Calculated properties

MACE-MPA-0 (machine-learned potential) gives orthorhombic AlIn3P2Sb2 (space group Cmm2) a heat of formation of -0.19 eV atom⁻¹. MS-B86bl gives trigonal CHf6N (space group P-31c) (remark: doubtful: it includes the strain energy of another functional's geometry) a heat of formation of -0.68 eV atom⁻¹. vdW-DF3-opt1 predicts that rhombohedral BeCs4P2 (space group R-3m) has a heat of formation of -0.46 eV atom⁻¹. PET-OMAD-S+D3(BJ) (machine-learned potential) predicts that tetragonal Al2GeSe (space group I-42d) has a heat of formation of -0.26 eV atom⁻¹.